PBEsol predicts that Ge3Si3N8 (P-6) (-3% biaxial strain in the (0001) plane) (remark: doubtful) has a shortest center-to-vertex distance in the Ge coordination polyhedron of 1.798 angstrom and a d_max from Ge to its first coordination shell of 1.828 angstrom.